Computed values

Crystal & Symmetry & System & Theory & Minimum pitch between two waveguides at 1310 nm [nm] \\
\hline
TlKO2 & R-3m, No. 166 & - & MPB, on r2SCAN+rVV10 with the gap of HSE06 & 1830 \\
SrBe2N2 & I4/mcm & gap: G0W0, wavelength: 1310, height: 262 & MPB, on r2SCAN with the gap of G0W0 from r2SCAN & 1975 \\